Computed values

Cl replacing C next to a C-on-Si antisite in 4H-CSi (P6<sub>3</sub>mc) (4H polytype, charge 0, spin 1/2, on the hexagonal site of C and the quasi-cubic site of Si, about Cs symmetry, nucleus: Si with 3 C at 1.83 Å, 1 Cl at 2.51 Å and 2 Si at 2.64 to 2.65 Å, with the most spin) was studied in r2SCAN on HSE06 geometries (remark: the isotropic part lacks core polarization), where its isotropic hyperfine constant a(²⁹Si) equals -148 MHz and its ²⁹Si anisotropic hyperfine parameter b (with A∥ = a + 2b) equals -45.1 MHz. Within DD-PBE0 on HSE06 geometries, Si on La's site next to a vacancy of O in hexagonal La2O3 (P-3m1) (charge +2, spin 1/2, on the O site with 6 La at a mean 2.73 Å, about Cs symmetry, nucleus: Si with 4 O at 1.65 to 1.68 Å, part of the defect, 6.0 Å from the atom with the most spin) (remark: the isotropic part lacks core polarization) is found to have an isotropic hyperfine constant a(²⁹Si) of 1.08 MHz and a ²⁹Si anisotropic hyperfine parameter b (with A∥ = a + 2b) of -0.21 MHz. Ti replacing Hf next to Al replacing Si in zircon-type HfO<sub>4</sub>Si (charge +1, spin 1, about C1 symmetry, nucleus: Si with 4 O at 1.60 to 1.65 Å, 3.47 Å from the atom with the most spin) was studied in DD-PBE0 on HSE06 geometries (remark: the isotropic part lacks core polarization), where its isotropic hyperfine constant a(²⁹Si) equals 7.32 MHz and its ²⁹Si anisotropic hyperfine parameter b (with A∥ = a + 2b) equals 0.28 MHz. An Ag interstitial defect in beta-N<sub>4</sub>Si<sub>3</sub> (charge -2, spin 1/2, about Cs symmetry, nucleus: Si with 4 N at 1.69 to 1.75 Å, 3.2 Å from the atom with the most spin, mean of 2 alike) was studied in DD-PBE0 on HSE06 geometries (remark: this charge is never the stable one; the isotropic part lacks core polarization), where its isotropic hyperfine constant a(²⁹Si) equals -33.3 MHz and its ²⁹Si anisotropic hyperfine parameter b (with A∥ = a + 2b) equals -1.97 MHz. Within r2SCAN on HSE06 geometries, a Zn interstitial defect in zinc-blende Si<sub>0.5</sub>Ge<sub>0.5</sub> (an ordered alloy, charge +1, spin 1/2, about Td symmetry, nucleus: Si with 4 Ge at 2.40 Å, 9.91 Å from the atom with the most spin, mean of 12 alike) (remark: the isotropic part lacks core polarization) is found to have an isotropic hyperfine constant a(²⁹Si) of -3.87 MHz and a ²⁹Si anisotropic hyperfine parameter b (with A∥ = a + 2b) of -0.43 MHz. Within HSE06, Ta replacing Hf next to Si replacing Hf in o-HfO<sub>2</sub> (Pca2<sub>1</sub>) (charge -2, spin 1/2, about C1 symmetry, nucleus: Si with 3 O at 1.75 to 1.83 Å, part of the defect, 3.6 Å from the atom with the most spin) (remark: the electron may be partly the host's own; the isotropic part lacks core polarization) is found to have an isotropic hyperfine constant a(²⁹Si) of 4.08 MHz and a ²⁹Si anisotropic hyperfine parameter b (with A∥ = a + 2b) of -0.29 MHz. A Ca interstitial defect in Si (charge 0, spin 1, about C3v symmetry, nucleus: Si with 4 Si at 2.33 to 2.49 Å and 1 Ca at 2.82 Å, 2.82 Å from the atom with the most spin, mean of 3 alike) was studied in HSE06 (remark: probably depends on the cell's size; rough, as it's sensitive to the k-mesh; the isotropic part lacks core polarization), where its isotropic hyperfine constant a(²⁹Si) equals 0.28 MHz and its ²⁹Si anisotropic hyperfine parameter b (with A∥ = a + 2b) equals -2.15 MHz. Within HSE06, Co on Si's site in Si2N2O (Cmc21) (charge -2, spin 3/2, about C1 symmetry, nucleus: Si with 1 O at 1.64 Å and 3 N at 1.65 to 1.75 Å, 3.16 Å from the atom with the most spin) (remark: the isotropic part lacks core polarization) is found to have an isotropic hyperfine constant a(²⁹Si) of -0.83 MHz and a ²⁹Si anisotropic hyperfine parameter b (with A∥ = a + 2b) of -0.37 MHz. Within PBEsol on HSE06 geometries, a Li interstitial defect next to Ga replacing Si in alpha-quartz O<sub>2</sub>Si (P3<sub>2</sub>21) (charge +1, spin 1/2, about C1 symmetry, nucleus: Si with 4 O at 1.59 to 1.70 Å, 1.7 Å from the atom with the most spin) (remark: HSE06, which gave the structure, may spread the hole too far; the isotropic part lacks core polarization) is found to have an isotropic hyperfine constant a(²⁹Si) of 23.5 MHz and a ²⁹Si anisotropic hyperfine parameter b (with A∥ = a + 2b) of 0.24 MHz. Within DD-PBE0 on HSE06 geometries, Al replacing Si in O<sub>4</sub>SiZr (I4<sub>1</sub>/amd) (charge 0, spin 1/2, about Cs symmetry, nucleus: Si with 4 O at 1.62 to 1.63 Å, 3.55 Å from the atom with the most spin, mean of 2 alike) (remark: a lower, rearranged state exists; the isotropic part lacks core polarization) is found to have an isotropic hyperfine constant a(²⁹Si) of 1.05 MHz and a ²⁹Si anisotropic hyperfine parameter b (with A∥ = a + 2b) of -0.32 MHz. Si replacing Al next to Hf replacing Al in theta-Al<sub>2</sub>O<sub>3</sub> (charge -1, spin 1/2, on the Al site with 4 O at a mean 1.77 Å and the Al site with 6 O at a mean 1.93 Å, about Cs symmetry, nucleus: Si with 4 O at 1.68 to 2.11 Å, part of the defect, 2.63 Å from the atom with the most spin) was studied in r2SCAN on HSE06 geometries (remark: the isotropic part lacks core polarization), where its isotropic hyperfine constant a(²⁹Si) equals -34.8 MHz and its ²⁹Si anisotropic hyperfine parameter b (with A∥ = a + 2b) equals -1.48 MHz. An Al vacancy next to Si replacing Al in AlN (charge +1, spin 3/2, about C1 symmetry, nucleus: Si with 4 N at 1.70 to 1.79 Å, part of the defect, 5.02 Å from the atom with the most spin) was studied in DD-PBE0 on HSE06 geometries (remark: the ground state is unsure; the isotropic part lacks core polarization), where its isotropic hyperfine constant a(²⁹Si) equals 2.54 MHz and its ²⁹Si anisotropic hyperfine parameter b (with A∥ = a + 2b) equals -0.16 MHz.